Computed values

Q: What does r2SCAN give for Mg3Ni2 intermetallic (P2_1/m, monoclinic)?
A: The B0 is 71 GPa.

Task: estimate the r2SCAN result for AcAl3 intermetallic (P6_3/mmc, hexagonal).
Answer: B0 62 GPa

Task: estimate the r2SCAN result for NiTlBi2 (Pnma).
Answer: B0 25 GPa

Task: estimate the r2SCAN result for YNb3O6 (yttrium niobium oxide) (R-3, rhombohedral).
Answer: B0 120 GPa

Task: estimate the r2SCAN+rVV10 result for MgSn4Se5 (R-3m).
Answer: B0 58 GPa

Task: estimate the r2SCAN+rVV10 result for MgHg2Se3 (magnesium mercury selenide) (Imm2, orthorhombic).
Answer: B0 52 GPa

Q: What does r2SCAN+rVV10 give for CsAgHg2Si2Te6 (P-1, triclinic)?
A: The B0 is 15 GPa.

Task: estimate the r2SCAN result for CsAgTe (cesium silver telluride) (P4/nmm, tetragonal).
Answer: B0 19 GPa

Q: What does r2SCAN+rVV10 give for Ga5As3S3 (Pmm2, orthorhombic)?
A: The B0 is 54 GPa.

Q: What does r2SCAN give for Sc4Ta2C5 (scandium tantalum carbide) (P-3m1, trigonal)?
A: The B0 is 166 GPa.

Q: What does r2SCAN give for MgBeS2 (magnesium beryllium sulfide) (Pna2_1, orthorhombic)?
A: The B0 is 76 GPa.

Task: estimate the r2SCAN+D4 result for Y4Rh3O4(OH)2Se2S2 (P-3m1, trigonal).
Answer: B0 100 GPa

Task: estimate the r2SCAN result for Ni4TiGe3O12 (R-3, rhombohedral).
Answer: B0 213 GPa

Q: What does r2SCAN give for Mn4AlB5 (Cmcm)?
A: The B0 is 161 GPa.

Task: estimate the r2SCAN+rVV10 result for CsNi4Rh4Zn2As4 (P4/mmm).
Answer: B0 89 GPa

Q: What does r2SCAN give for KPb2BiSe4 (potassium lead bismuth selenide) (R-3m, rhombohedral)?
A: The B0 is 38 GPa.